DFT results

4H-SiC in P63mc, Ga on Si's site next to interstitial F, 4H polytype, charge -1, spin 1/2, on the hexagonal site of Si, about C1 symmetry, nucleus: C with 4 Si at 1.87 to 1.89 Å, 2.82 Å from the atom with the most spin by r2SCAN on HSE06 geometries (remark: this charge is never the stable one; in a test radical the isotropic part was over 25% off the all-electron value) → A$_{iso}$(¹³C) 27.0 MHz, b(¹³C) (where A∥ = a + 2b) 6.28 MHz